{"compound": "ordered Rb3Ta0.5Nb0.5Se3Te", "space_group": "Cm, #8", "method": "PBEsol", "electron band mass [mₑ]": 1.05}
{"compound": "SrSc2S3O", "space_group": "Cmc21, #36", "method": "r²SCAN", "electron band mass [mₑ]": 0.62}
{"compound": "CsRbPdH2", "space_group": "Cmcm, #63", "method": "LDA", "electron band mass [mₑ]": 0.34}
{"compound": "YHI2", "space_group": "R3m, #160", "method": "LDA", "remark": "doubtful", "electron band mass [mₑ]": 0.77}
{"compound": "NiVO4", "space_group": "C2/c, #15", "method": "BLYP", "remark": "doubtful: the gap is so narrow that the bands may be inverted", "electron band mass [mₑ]": 2.12}
{"compound": "AgZnVO4", "space_group": "I-4, #82", "method": "HSE06", "remark": "doubtful", "electron band mass [mₑ]": 0.85}
{"compound": "NiRe2O8", "space_group": "P-3m1", "system": "sheet, 2 layers", "method": "r2SCAN+rVV10", "remark": "doubtful", "electron band mass [mₑ]": 2.93}
{"compound": "HfSiC2", "space_group": "Pmc21, #26", "method": "r²SCAN", "remark": "doubtful", "electron band mass [mₑ]": 0.68}
{"compound": "La2Si2O7", "space_group": "P43212", "method": "r2SCAN+D3(BJ)-ATM", "electron band mass [mₑ]": 2.99}
{"compound": "ordered AlAs0.2Sb0.8", "space_group": "Imm2, #44", "method": "r2SCAN+rVV10", "electron band mass [mₑ]": 0.37}
{"compound": "ordered CaMo0.5W0.5O4", "space_group": "P2/c, #13", "method": "HLE17", "electron band mass [mₑ]": 4.68}
{"compound": "Sr2YAgSe4", "space_group": "P2/m, #10", "method": "PBEsol", "electron band mass [mₑ]": 0.41}
{"compound": "TlPbBr3", "space_group": "Cmcm, #63", "method": "PBEsol", "electron band mass [mₑ]": 0.40}
{"compound": "Li3Al2GaO6", "space_group": "Cm, #8", "method": "r²SCAN", "electron band mass [mₑ]": 0.41}
{"compound": "Cd5HgS3Se3", "space_group": "Cm, #8", "method": "optPBE-vdW", "electron band mass [mₑ]": 0.06}
{"compound": "CaCdI4", "space_group": "C2/m, #12", "system": "nanosheet, number of layers: 1", "method": "LDA", "electron band mass [mₑ]": 0.50}
{"compound": "ScOBr", "space_group": "Pmmn", "method": "HSE06+D3(BJ)", "remark": "doubtful", "electron band mass [mₑ]": 1.54}
{"compound": "AgInSTe", "space_group": "Cc, #9", "method": "r²SCAN", "electron band mass [mₑ]": 0.09}
{"compound": "MoOCl4 (molybdenum(VI) tetrachloride oxide)", "space_group": "I4, #79", "method": "rev-vdW-DF2", "electron band mass [mₑ]": 1.79}
{"compound": "MgPb7SeS7", "space_group": "Cm, #8", "method": "r²SCAN", "electron band mass [mₑ]": 0.23}
{"compound": "AgCd2GaSe4", "space_group": "I-42m, #121", "method": "r²SCAN", "electron band mass [mₑ]": 0.10}
{"compound": "AsSeCl", "space_group": "C2/m, #12", "system": "nanosheet, number of layers: 1", "method": "rVV10", "electron band mass [mₑ]": 0.26}
{"compound": "GeTeSe", "space_group": "P21/c", "method": "rev-vdW-DF2", "remark": "doubtful: the gap is so narrow that the bands may be inverted", "electron band mass [mₑ]": 0.65}
{"compound": "ordered In0.6Al0.4P", "space_group": "Cm, #8", "method": "PBEsol", "remark": "doubtful: two programs disagree under PBEsol", "electron band mass [mₑ]": 0.12}
{"compound": "AgCdAlTe3", "space_group": "Cm, #8", "method": "r²SCAN", "electron band mass [mₑ]": 0.13}
{"compound": "CuAsO2", "space_group": "C2, #5", "method": "HLE16", "electron band mass [mₑ]": 1.68}
{"compound": "ordered Zn0.75Cd0.25S0.25Se0.25Te0.5", "space_group": "Amm2, #38", "method": "PBEsol", "electron band mass [mₑ]": 0.09}
{"compound": "GaAl3As2SbP", "space_group": "Pm", "method": "PBEsol", "electron band mass [mₑ]": 0.18}
{"compound": "BaCa3Pd2O6", "space_group": "C2", "method": "r²SCAN", "remark": "doubtful", "electron band mass [mₑ]": 0.76}
{"compound": "ordered YAl0.75Ga0.25O3", "space_group": "P-1, #2", "method": "HLE16", "electron band mass [mₑ]": 1.41}
{"compound": "BeZnTe2", "space_group": "Pna21, #33", "method": "HSE06", "remark": "doubtful", "electron band mass [mₑ]": 0.30}
{"compound": "Ba2MgAl2As4", "space_group": "C2/m, #12", "method": "HSE06", "electron band mass [mₑ]": 0.31}